First-principles data

## orthorhombic MgZrTiO5 (Cmc21, no. 36)
LDA results
hole effective mass m_h* harmonically averaged over directions: 1.110 m_0
enthalpy of mixing ΔH_mix from the Cmcm end members MgTi2O5 and MgZr2O5: 15.47 meV per atom

## monoclinic BaHfAs2O8 (C2/m, no. 12)
LDA results
remark: doubtful
hole effective mass m_h* harmonically averaged over directions: 3.506 m_0